{"formula": "orthorhombic vanadium dioxide", "sg": "Pbca", "xc": "r2SCAN meta-GGA", "theoretical smallest direct band-gap energy Eg,dir [eV]": 0.13}